Computed values

Bi2Tl6Cs (P4/mmm)
functional: r²SCAN+rVV10
unscreened plasma energy of free electrons: 3.87 eV
least unscreened plasma energy over polarisations: 3.81 eV
lowest plasmon: 9.47 eV
plasmonic quality −ε1/ε2 at 633 nm: 0.17
sunlight absorbed by an opaque piece: 38 %
daylight through a 10 nm film: 20 %

PtY4PS2 (P2/m)
functional: r2SCAN
field gradient Vzz (P): 0.73 ×10²¹ V/m²
field gradient's asymmetry (P): 0.62

Ag4Y3La (P4/mmm)
functional: r2SCAN
wavelength (dip in reflectance): 520 nm
reflectance (dip in reflectance): 37 %

Mn2P2O7 (P2_1/c)
functional: r²SCAN+U
elastic constant (C11): 165 GPa
elastic constant (C12): 92.3 GPa
elastic constant (C13): 88.5 GPa
elastic constant (C22): 185 GPa
elastic constant (C23): 91.1 GPa
elastic constant (C33): 162 GPa

In2Pd2Mg7 (Immm)
functional: r2SCAN
volume: 20 Å³/atom

AlMgCe3S7 (P6_3)
functional: r2SCAN
field gradient Vzz (Mg): -0.084 ×10²¹ V/m²
field gradient's asymmetry (Mg): 0.00
quadrupole coupling size (Mg): 0.406 MHz
highest NQR line (Mg): 0.122 MHz
field gradient Vzz (Al): -0.34 ×10²¹ V/m²
field gradient's asymmetry (Al): 0.00

SrLiNa2Br5 (Cmc2_1)
functional: r²SCAN+rVV10
distance to the next valence band: 0.00 eV

Sc4ZnSe3 (Cmmm)
functional: r2SCAN
unscreened plasma energy of free electrons: 2.80 eV
least unscreened plasma energy over polarisations: 2.48 eV
lowest plasmon: 17.42 eV
plasmonic quality −ε1/ε2 at 633 nm: 0.09
sunlight absorbed by an opaque piece: 52 %
daylight through a 10 nm film: 45 %

CsCu3MnSe4 (P21/m)
functional: r2SCAN
mean Bader basin volume (Cs): 38.8 Å³
mean Bader basin volume (Cu): 13.7 Å³
mean Bader basin volume (Mn): 12.7 Å³
mean Bader basin volume (Se): 32.0 Å³

Mo2V6Ta (C2/m)
functional: r2SCAN
mean Bader basin volume (Ta): 17.2 Å³
mean Bader basin volume (V): 12.5 Å³
mean Bader basin volume (Mo): 18.5 Å³

Bi4Pd4Hf3 (I-42m)
functional: r2SCAN
electron mass (in the ab plane): 0.16 m_e
electron mass (along c): 0.82 m_e

Sn2Ba5Sb6 (Pbam)
functional: r²SCAN+rVV10
energy above hull: 0.0 meV/atom
cohesive energy: 3.67 eV/atom
density: 5.49 g/cm³
formation energy with spin-orbit coupling: -0.993 eV/atom

Y3Si2O6Cl5 (C2/m)
functional: r2SCAN
shear modulus: 30.1 GPa
Young's modulus: 77.2 GPa
Poisson ratio: 0.28
density: 3.19 g/cm³
hydrostatic bulk modulus: 57.9 GPa
universal anisotropy index: 1.3

LaYAl2 (Imm2)
functional: r2SCAN
colour CIELAB (L*): 81
colour CIELAB (a*): 1
colour CIELAB (b*): -1
colour CIELAB (C*): 1

SrCm2F8 (C2/m)
functional: HSE06
calculated band gap: 7.0 eV

In3MgSc2 (Cmmm)
functional: r2SCAN
resistivity times mean free path along worst axis: 31.6 ×10⁻¹⁶ Ω m²